{"formula": "hexagonal TaW₂MoS₈", "sg": "P-6m2, no. 187", "case": "arsenic incorporated on the sulfur sublattice (site 4 of 4), 1/24 substitution", "xc": "GFN1-xTB (tight binding)", "near-Fermi-level density of states (DOS, window half-width ≈ 0.4 eV) [states/eV per atom]": 0.277}
{"formula": "HfTi3Si4", "sg": "Pm", "xc": "rev-vdW-DF2", "near-Fermi-level density of states (DOS, window half-width ≈ 0.4 eV) [states/eV per atom]": 0.376}
{"formula": "orthorhombic GeSi₄C", "sg": "Imm2, no. 44", "case": "neutral silicon antisite on the germanium site, supercell size: 30 atoms", "xc": "GGA-PBE", "near-Fermi-level density of states (DOS, window half-width ≈ 0.4 eV) [states/eV per atom]": 0.061}
{"formula": "orthorhombic Ta₂F", "sg": "Fmmm, no. 69", "case": "selenium incorporated on the fluorine sublattice, 1/12 substitution", "xc": "GGA-PBEsol", "near-Fermi-level density of states (DOS, window half-width ≈ 0.4 eV) [states/eV per atom]": 0.673}
{"formula": "orthorhombic Ti₂CuAl", "sg": "Pmmm, no. 47", "case": "neutral aluminum antisite on the copper site, supercell size: 32 atoms", "xc": "r²SCAN", "near-Fermi-level density of states (DOS, window half-width ≈ 0.4 eV) [states/eV per atom]": 0.823}
{"formula": "Au5CuSn6", "sg": "R-3", "xc": "r²SCAN", "near-Fermi-level density of states (DOS, window half-width ≈ 0.4 eV) [states/eV per atom]": 0.321}
{"formula": "hexagonal RbAg₄In₆", "sg": "P-6m2, no. 187", "case": "mercury incorporated on the silver sublattice (9-fold site), 25% Hg substitution", "xc": "WC", "near-Fermi-level density of states (DOS, window half-width ≈ 0.4 eV) [states/eV per atom]": 0.355}
{"formula": "Cs2HgGeCl6", "sg": "Amm2", "case": "neutral Cs interstitial, 30-atom cell", "xc": "r²SCAN", "near-Fermi-level density of states (DOS, window half-width ≈ 0.4 eV) [states/eV per atom]": 0.052}
{"formula": "orthorhombic PtAgCuZn", "sg": "Pmm2, no. 25", "case": "neutral silver antisite on the zinc site, supercell size: 32 atoms", "xc": "optB86b-vdW", "near-Fermi-level density of states (DOS, window half-width ≈ 0.4 eV) [states/eV per atom]": 0.318}
{"formula": "orthorhombic ordered Zr₀.₅Ti₀.₅Si₂", "sg": "F222, no. 22", "xc": "GGA-PBE", "near-Fermi-level density of states (DOS, window half-width ≈ 0.4 eV) [states/eV per atom]": 0.347}
{"formula": "trigonal Mo₃CrN₄", "sg": "P-3m1, no. 164", "xc": "BLYP", "near-Fermi-level density of states (DOS, window half-width ≈ 0.4 eV) [states/eV per atom]": 0.502}
{"formula": "hexagonal TiB₂", "case": "neutral hydrogen interstitial defect, supercell size: 24 atoms", "xc": "RPBE", "near-Fermi-level density of states (DOS, window half-width ≈ 0.4 eV) [states/eV per atom]": 0.169}
{"formula": "monoclinic Pt₃S₂Se₄", "sg": "C2/m, no. 12", "case": "neutral platinum vacancy (next to 1 S and 5 Se), supercell size: 27 atoms", "xc": "LDA", "remark": "doubtful: the cell, or its vacuum, may be too small for this result", "near-Fermi-level density of states (DOS, window half-width ≈ 0.4 eV) [states/eV per atom]": 0.227}
{"formula": "monoclinic TiNbSi₄", "sg": "P2₁/m, no. 11", "xc": "GGA-PBEsol", "near-Fermi-level density of states (DOS, window half-width ≈ 0.4 eV) [states/eV per atom]": 0.402}
{"formula": "orthorhombic MoReS₂Te₂", "sg": "Imm2, no. 44", "case": "neutral interstitial rhenium, supercell size: 24 atoms", "xc": "GGA-PBE", "near-Fermi-level density of states (DOS, window half-width ≈ 0.4 eV) [states/eV per atom]": 0.381}
{"formula": "cubic Li₁₅Si₄", "sg": "I-43d, no. 220", "xc": "GGA-PBE", "remark": "doubtful", "near-Fermi-level density of states (DOS, window half-width ≈ 0.4 eV) [states/eV per atom]": 0.243}
{"formula": "orthorhombic YHfTi₂", "sg": "Pmm2, no. 25", "xc": "PW91", "near-Fermi-level density of states (DOS, window half-width ≈ 0.4 eV) [states/eV per atom]": 1.337}
{"formula": "monoclinic Sr₂Hf₂Pb₂As", "sg": "Cc, no. 9", "xc": "MS2", "near-Fermi-level density of states (DOS, window half-width ≈ 0.4 eV) [states/eV per atom]": 0.635}
{"formula": "monoclinic ordered Si₀.₅Ge₀.₁₂₅Sn₀.₃₇₅", "sg": "P2, no. 3", "case": "bismuth incorporated on the silicon sublattice (site 1 of 3), 25% Bi substitution", "xc": "r²SCAN", "near-Fermi-level density of states (DOS, window half-width ≈ 0.4 eV) [states/eV per atom]": 0.175}
{"formula": "GeSi2C2Sn", "sg": "P3m1", "case": "neutral Ge vacancy (site 2 of 2), 48-atom cell", "xc": "r²SCAN+rVV10", "near-Fermi-level density of states (DOS, window half-width ≈ 0.4 eV) [states/eV per atom]": 0.077}
{"formula": "monoclinic IrNi₃Si₄", "sg": "Pm, no. 6", "xc": "GGA-PBE", "near-Fermi-level density of states (DOS, window half-width ≈ 0.4 eV) [states/eV per atom]": 0.296}
{"formula": "trigonal TaMo₇N₈", "sg": "P3m1, no. 156", "case": "neutral nitrogen vacancy (site 4 of 4), supercell size: 32 atoms", "xc": "GGA-PBE", "near-Fermi-level density of states (DOS, window half-width ≈ 0.4 eV) [states/eV per atom]": 0.454}
{"formula": "rhombohedral Si₃C", "sg": "R-3m, no. 166", "xc": "GGA-PBEsol", "near-Fermi-level density of states (DOS, window half-width ≈ 0.4 eV) [states/eV per atom]": 0.223}
{"formula": "rhombohedral GaAlNP", "sg": "R3m, no. 160", "case": "neutral nitrogen antisite on the phosphorus site, supercell size: 52 atoms", "xc": "PBE+D3(BJ)", "near-Fermi-level density of states (DOS, window half-width ≈ 0.4 eV) [states/eV per atom]": 0.146}
{"formula": "trigonal ZrSnTe₄", "sg": "P-3m1, no. 164", "case": "indium incorporated on the tin sublattice, 1/4 substitution", "xc": "LDA", "near-Fermi-level density of states (DOS, window half-width ≈ 0.4 eV) [states/eV per atom]": 0.407}
{"formula": "cubic Ge", "sg": "Ia-3, no. 206", "xc": "r²SCAN", "near-Fermi-level density of states (DOS, window half-width ≈ 0.4 eV) [states/eV per atom]": 0.197}
{"formula": "monoclinic Ta₂MoCN₂", "sg": "Pm, no. 6", "xc": "GGA-PBE", "near-Fermi-level density of states (DOS, window half-width ≈ 0.4 eV) [states/eV per atom]": 0.141}
{"formula": "orthorhombic PtNiSi₂", "sg": "Pmc2₁, no. 26", "xc": "RPBE", "near-Fermi-level density of states (DOS, window half-width ≈ 0.4 eV) [states/eV per atom]": 0.250}
{"formula": "TaWMo2P4", "sg": "Amm2", "case": "S substituting for P (next to 3 Mo, 1 Ta and 2 W), 8.33% S", "xc": "GGA-PBE", "near-Fermi-level density of states (DOS, window half-width ≈ 0.4 eV) [states/eV per atom]": 0.461}
{"formula": "hexagonal TaSiC₂", "sg": "P6₃mc, no. 186", "case": "vanadium incorporated on the tantalum sublattice, 1/8 substitution", "xc": "GGA-PBEsol", "near-Fermi-level density of states (DOS, window half-width ≈ 0.4 eV) [states/eV per atom]": 0.361}
{"formula": "spinel CuRh₂Se₄", "xc": "GGA-PBEsol", "remark": "doubtful", "near-Fermi-level density of states (DOS, window half-width ≈ 0.4 eV) [states/eV per atom]": 0.436}
{"formula": "orthorhombic CuVSSe", "sg": "Pmm2, no. 25", "xc": "PW91", "near-Fermi-level density of states (DOS, window half-width ≈ 0.4 eV) [states/eV per atom]": 0.460, "spin polarisation in the vicinity of the Fermi level [%]": 87.08, "maximum local spin moment [Bohr magnetons]": 1.856}